DFT results

| Compound | Symmetry | Case | Method | Remark | Result |
|---|---|---|---|---|---|
| cubic CoFeSr2O6 | No. 225 | - | LDA | - | unit-cell parameter a 7.459 angstrom |
| trigonal Ga2InScO6 | No. 164 | - | GGA-PBEsol | - | enthalpy of formation -2.3 eV/atom |
| monoclinic Ge4SSeTe2 | No. 11 | - | rev-vdW-DF2 | - | average interlayer spacing 11.66 angstrom |
| trigonal ZnCuSSe | No. 156 | (11-20) surface, film 5.7 angstroms in thickness | GGA-PBEsol | doubtful: it includes the strain energy of another functional's geometry | surface energy 0.6 J m⁻² |
| monoclinic Sn5Si4C3 | No. 8 | - | SCAN | doubtful | DOS within ~0.4 eV of EF 0.255 states/eV per atom |
| W3TeS5 | - | nanosheet | PET-OMat-S (machine-learned potential) | - | enthalpy of formation -0.7 eV/atom |
| orthorhombic Al2Ni | No. 71 | (001) surface, film 16.0 angstroms in thickness | MACE-MPA-0 (machine-learned potential) | - | surface energy 1.3 J m⁻² |
| AlIn2N3 | Cmc21 | - | r²SCAN | - | frequency of the highest optical mode at Γ in the computed cell 696.4 1/cm; AlN–InN mixing energy (P63mc endmembers as reference) 11.53 meV per atom |